{"formula": "SrMgPdZn", "sg": "R3m", "case": "neutral Pd-on-Mg antisite, 32-atom cell, from the pure elements", "xc": "BEEF-vdW", "remark": "doubtful: it includes the strain energy of another functional's geometry", "defect formation energy [eV]": -0.55}
{"formula": "tetragonal Rb2CrH5", "sg": "P4/mmm, #123", "case": "neutral rubidium vacancy, 32-atom supercell, elemental reference states", "xc": "WC", "remark": "not the ground state; doubtful: it includes the strain energy of another functional's geometry", "defect formation energy [eV]": 3.07}
{"formula": "monoclinic Sr3Zn8Ga3", "sg": "C2/m, #12", "case": "neutral gallium vacancy (4-fold site), 28-atom supercell, elemental reference states", "xc": "PET-MAD-S 1.6 (machine-learned potential)", "remark": "doubtful: a label or description may not fit the structure that was computed", "defect formation energy [eV]": 1.19}
{"formula": "rhombohedral Pd2AuSi4", "sg": "R-3m, #166", "case": "neutral silicon antisite on the gold site, 28-atom supercell, elemental reference states", "xc": "HSE06 hybrid DFT", "remark": "doubtful: it includes the strain energy of another functional's geometry", "defect formation energy [eV]": 0.73}
{"formula": "tetragonal Pt6AgIn", "sg": "P4/mmm, #123", "case": "neutral platinum antisite on the indium site, 32-atom supercell, elemental reference states", "xc": "HSE06 hybrid DFT", "remark": "doubtful: it includes the strain energy of another functional's geometry", "defect formation energy [eV]": 1.86}
{"formula": "demicheleite-(I) (BiSI)", "case": "neutral sulfur interstitial, 24-atom supercell, elemental reference states", "xc": "r2SCAN+D3(BJ)", "defect formation energy [eV]": 1.25}
{"formula": "Ga6PSb5", "sg": "P3m1", "case": "neutral Sb interstitial, 36-atom cell, from the pure elements", "xc": "r2SCAN meta-GGA", "defect formation energy [eV]": 1.77}
{"formula": "tetragonal BaTi2Nb2O6", "sg": "P4/mmm, #123", "case": "neutral niobium vacancy, 33-atom supercell, elemental reference states", "xc": "MACE-MPA-0+D3(BJ) (machine-learned potential)", "defect formation energy [eV]": 1.85}
{"formula": "MgPb4Se5", "sg": "C2/m", "case": "neutral Mg-on-Pb antisite (site 1 of 2), 30-atom cell, from the pure elements", "xc": "HSE06 hybrid DFT", "defect formation energy [eV]": -1.36}
{"formula": "tetragonal Ti2Ge", "sg": "P4/nmm, #129", "case": "neutral titanium interstitial, titanium-rich, 24 atoms/cell", "xc": "DFT (PBEsol)", "defect formation energy [eV]": 3.23}
{"formula": "monoclinic In4Ga4P3As5", "sg": "Pm, #6", "case": "neutral arsenic antisite on the indium site (site 4 of 4), 32-atom supercell, elemental reference states", "xc": "DFT (PBEsol)", "defect formation energy [eV]": 1.37}
{"formula": "tetragonal ordered W0.75Mo0.25", "sg": "P4/mmm, #123", "case": "neutral tungsten antisite on the molybdenum site, tungsten-rich, 32 atoms/cell", "xc": "r2SCAN meta-GGA", "defect formation energy [eV]": 0.00}
{"formula": "tetragonal AgIn4AlSe8", "sg": "P-42m, #111", "case": "neutral hydrogen at an interstitial site, 28-atom supercell, elemental reference states", "xc": "r2SCAN+D4", "remark": "doubtful: the cell, or its vacuum, may be too small for this result", "defect formation energy [eV]": 1.26}
{"formula": "tetragonal ordered MoGe0.75Si1.25", "sg": "P4mm, #99", "case": "neutral silicon vacancy (site 2 of 5), 48-atom supercell, elemental reference states", "xc": "DFT (PBEsol)", "defect formation energy [eV]": 2.39}
{"formula": "monoclinic Ga4Al3P3As4", "sg": "Cm, #8", "case": "neutral arsenic antisite on the aluminum site (next to 1 As and 3 P), 28-atom supercell, elemental reference states", "xc": "HSE06 hybrid DFT", "defect formation energy [eV]": 3.10}
{"formula": "Cd3SnTe4", "sg": "I-42m", "case": "neutral Sn vacancy, 32-atom cell, from the pure elements", "xc": "DFT (PBEsol)", "remark": "doubtful", "defect formation energy [eV]": 0.16}
{"formula": "monoclinic InGa3As2Sb2", "sg": "C2, #5", "case": "neutral indium antisite on the arsenic site, 32-atom supercell, elemental reference states", "xc": "DFT (PBEsol)", "remark": "doubtful", "defect formation energy [eV]": 1.63}
{"formula": "Ba8Bi5Se", "sg": "I-4", "case": "neutral Bi vacancy (site 1 of 2), 28-atom cell, from the pure elements", "xc": "r2SCAN meta-GGA", "defect formation energy [eV]": 1.40}
{"formula": "monoclinic Pt11Al5", "sg": "P2/m, #10", "case": "neutral platinum vacancy (site 1 of 7), platinum-rich, 32 atoms/cell", "xc": "r2SCAN+SOC", "remark": "doubtful: it includes the strain energy of another functional's geometry", "defect formation energy [eV]": 1.72}
{"formula": "H2Ti6O13", "sg": "C2/m", "case": "neutral Ti vacancy (site 3 of 3), 42-atom cell, from the pure elements", "xc": "SevenNet-l3i5 (machine-learned potential)", "defect formation energy [eV]": 11.96}
{"formula": "tetragonal Ca2Ir3PdGe4", "sg": "P-4m2, #115", "case": "neutral palladium antisite on the calcium site, 30-atom supercell, elemental reference states", "xc": "PET-MAD-S 1.6 (machine-learned potential)", "defect formation energy [eV]": 2.75}
{"formula": "tetragonal CaPd2Ag4", "sg": "I4/mmm, #139", "case": "neutral palladium vacancy, 28-atom supercell, elemental reference states", "xc": "optPBE-vdW", "defect formation energy [eV]": 1.34}
{"formula": "orthorhombic V12MnAl3", "sg": "Pmmm, #47", "case": "neutral vanadium vacancy (site 2 of 5), 32-atom supercell, elemental reference states", "xc": "r2SCAN+rVV10", "defect formation energy [eV]": 2.46}
{"formula": "tetragonal Ba2Pd3AgSb4", "sg": "P-4m2, #115", "case": "neutral hydrogen at an interstitial site, 30-atom supercell, elemental reference states", "xc": "HSE06 hybrid DFT", "remark": "doubtful: it includes the strain energy of another functional's geometry", "defect formation energy [eV]": 0.24}
{"formula": "Ca2AuZn4Si3", "sg": "P-4m2", "case": "neutral Si vacancy (8-fold site), 30-atom cell, from the pure elements", "xc": "PET-OMAD-S (machine-learned potential)", "defect formation energy [eV]": 1.36}
{"formula": "monoclinic Y6BiSe5", "sg": "C2/m, #12", "case": "neutral selenium vacancy (site 1 of 3), 36-atom supercell, elemental reference states", "xc": "DFT-LDA", "remark": "doubtful: it includes the strain energy of another functional's geometry", "defect formation energy [eV]": 4.46}
{"formula": "tetragonal V4CrCo", "sg": "P4/mmm, #123", "case": "neutral oxygen at an interstitial site, 24-atom supercell, elemental reference states", "xc": "r2SCAN meta-GGA", "defect formation energy [eV]": -2.60}
{"formula": "Ta3MoC2", "sg": "P3m1", "case": "neutral C vacancy (next to 3 Mo and 3 Ta), 24-atom cell, from the pure elements", "xc": "DFT (PBEsol)", "defect formation energy [eV]": 2.69}
{"formula": "GaAl5N3As3", "sg": "P1", "case": "neutral Al vacancy (next to 5 As), 24-atom cell, from the pure elements", "xc": "r2SCAN meta-GGA", "defect formation energy [eV]": 0.52}
{"formula": "monoclinic CsAuI4O12", "sg": "C2, #5", "case": "neutral iodine vacancy (site 1 of 2), 36-atom supercell, elemental reference states", "xc": "DFT-LDA", "remark": "doubtful: it includes the strain energy of another functional's geometry", "defect formation energy [eV]": 3.88}
{"formula": "orthorhombic AgCuBiO4", "sg": "Imma, #74", "case": "neutral bismuth antisite on the copper site, 28-atom supercell, elemental reference states", "xc": "DFT (PBEsol)", "remark": "doubtful", "defect formation energy [eV]": -0.59}
{"formula": "Y2BiTe", "sg": "R-3m", "case": "neutral O interstitial, 28-atom cell, from the pure elements", "xc": "r2SCAN meta-GGA", "defect formation energy [eV]": -4.36}